At the r2SCAN level, CdCsMg<sub>3</sub>P<sub>3</sub> (Pmm2, No. 25) (in the unit cell of CsMg<sub>3</sub>CdAs<sub>3</sub>) shows an elastic Debye temperature of 244.4 K.
At the rev-vdW-DF2 level, B<sub>4</sub>Ga<sub>2</sub>N<sub>5</sub>P (P3m1, No. 156) (remark: doubtful) shows a density of states within about 0.4 eV of the Fermi level of 0.225 states/eV per atom.